Simulation summary

r²SCAN+rVV10 predicts that the (001) surface of Cs2ZnSe2 (space group I4/mmm) has a surface energy γ of 0.15 J/m².

r²SCAN gives NaCoTiO4 (010) (space group P21/m) (without spin polarization) a surface energy γ of 0.64 J/m².

r²SCAN gives SrNdAlGeO6 (111) (space group P21/m) a surface energy γ of 1.43 J/m².

r²SCAN+rVV10 predicts that the (30-32) surface of ArXe35 (space group P-6m2) has a surface energy γ of 0.06 J/m².

r²SCAN predicts that Mg13InTe7Se7 (02-21) (space group R3) has a surface energy γ of 0.54 J/m².

r²SCAN predicts that the (110) surface of CoAl3 (space group C2/m) (no spin) has a surface energy γ of 1.63 J/m².

r²SCAN+rVV10 predicts that the (331) surface of La2Ce2O7 (space group Fd-3m) (another cut) has a surface energy γ of 1.22 J/m².

r²SCAN predicts that LaSmAl2O6 (211) (space group Pmn21) has a surface energy γ of 1.55 J/m².

r²SCAN+rVV10 gives HgWSe2 (0001) (space group P-6m2) a surface energy γ of 0.24 J/m².

r²SCAN gives Pt3Ag2Au4 (31-2) (space group Cm) a surface energy γ of 1.21 J/m².

r²SCAN predicts that Ca3SbN (10-11) (space group P63/mmc) has a surface energy γ of 1.02 J/m².

r²SCAN gives Ca6RhCu3Zn2As6 (10-11) (space group P-62m) a surface energy γ of 0.92 J/m².

r²SCAN predicts that Zr3W2N6 (0001) (space group R-3m) has a surface energy γ of 0.05 J/m².

r²SCAN+rVV10 gives ordered CdSe0.75S0.25 (010) (space group Pmn21) a surface energy γ of 0.45 J/m².

r²SCAN predicts that the (10-17) surface of Ca2PbZrO6 (space group R3) has a surface energy γ of 1.06 J/m².

r²SCAN gives NbCu3Po4 (311) (space group P-43m) (remark: may be polar) a surface energy γ of 0.52 J/m².

r²SCAN predicts that SrZn12 (310) (space group Fm-3c) has a surface energy γ of 1.11 J/m².

r²SCAN predicts that Pd2AuIn (111) (space group P4/mmm) has a surface energy γ of 1.17 J/m².

r²SCAN+rVV10 predicts that Ti2VW (100) (space group Fm-3m) has a surface energy γ of 2.64 J/m².

PBEsol gives Hf3TaWSi3N (10-12) (space group P-31m) a surface energy γ of 2.62 J/m².

r²SCAN+rVV10 gives the (101) surface of Ag2PbZnS4 (space group I-4) a surface energy γ of 0.53 J/m².

r²SCAN predicts that the (10-4) surface of Ni11Fe2O14 (space group P-1) has a surface energy γ of 1.08 J/m².

r²SCAN predicts that the (120) facet of wadsleyite (dimagnesium silicate) has a surface energy γ of 1.66 J/m².

r²SCAN predicts that the (13-3) surface of Cu8OsSi3Se12 (space group P1) (remark: may be polar) has a surface energy γ of 0.39 J/m².